Simulation summary

## an extra Br atom in amorphous Ta2N, mean over cells
r2SCAN on a learned potential's geometries results
remark: an unconverged hop may be higher; a learned potential made the glass
⟨a⟩ along the easiest percolating path: 1.5 Å

## added chlorine atom in amorphous Ir45Ta55, mean over cells
r2SCAN on a learned potential's geometries results
remark: an unconverged hop may be higher; a learned potential made the glass
⟨a⟩ along the easiest percolating path: 1.5 Å